Simulation summary

bare (0001) surface of α-quartz SiO2, capped by siloxane (Si–O–Si) bridges, etch step (*O)2SiF2 + HF(g) + H2O(g) → (*O)SiF3 + *OH + H2O(g) (HF breaking the Si-O back bond, with H2O as the proton's relay; once the site has reacted with 2 HF), 1.44 nm² cell | HSE06-D3(BJ)//r2SCAN+rVV10 with a ωB97M-V cluster correction (remark: not checked against measurements) | coadsorption energy E_coads of both reactant molecules (negative = bound) -0.79 eV | energy of the separated products relative to the separated reactants -0.27 eV | reaction energy before product desorption (relative to isolated reactants) -0.84 eV